First-principles data

pristine α-Al$_{2}$O$_{3}$(1$\bar{1}$02), etch step *OH + *OH → *O + H2O(g) (H2O forming from OH and a neighbouring OH; once the site has reacted with 2 HBr), simulation cell of 1.22 nm² by rev-vdW-DF2//r2SCAN+rVV10 (remark: not checked against measurements; a higher saddle may lie on the way; includes a rearrangement after desorption; the initial surface may have a lower form) -> effective activation energy E$_{a}$,eff (largest rise from any state to any subsequent state, desorption included) 2.78 eV
α-AlF$_{3}$(01$\bar{1}$2) with a single AlF$_{3}$ ad-unit, ligand transfer F* + Al(CH3)3 → CH3* + AlF(CH3)2, which hands CH3 to the added Al atom (originally bonded to 5 F; already with 2 CH3 in place of as many F), surface area of 1.92 nm² per cell by ωB97M-V//r2SCAN+rVV10 (remark: r2SCAN+rVV10 missed its lab check on barriers; a lower path may exist; other bonds change too; the product has a lower form; the saddle may be that of another motion) -> E$_{a}$,overall (largest rise from any state to a later one, incl. desorption) 3.28 eV
inward diffusion of N at the Si/Ti-terminated Ti5Si3(0001) surface, 2.1 N atoms/nm², from its most stable site up to 2.15 Å deep to that 2.15 to 4.3 Å deep by BEEF-vdW on rescaled rev-vdW-DF2 geometries (remark: not checked against measurements) -> overall energy barrier without zero-point correction 3.34 eV
inward hopping of B at the Ru (10$\bar{1}$0) facet, 1.4 B/nm², most stable site at depth ≤ 2.15 Å → most stable site at 2.15–4.3 Å depth by BEEF-vdW on rescaled rev-vdW-DF2 geometries (remark: not checked against measurements; a host atom moved far off its site) -> overall energy barrier without zero-point correction 2.42 eV